{"compound": "Ni", "system": "(110) facet, 6.1 Å film", "method": "EAM (force field)", "surface energy [J/m^2]": 1.98, "measured": "Ni (Fm-3m): mean surface energy 2.28 J/m² (solid-vapor surface)"}
{"compound": "CsBe2BO3F2", "space_group": "R32, No. 155", "system": "point defect Ge_{B}, 1 in 4", "method": "PBEsol", "net spin magnetic moment per cell [Bohr magnetons]": 1, "largest atomic spin magnetic moment [Bohr magnetons]": 0.308}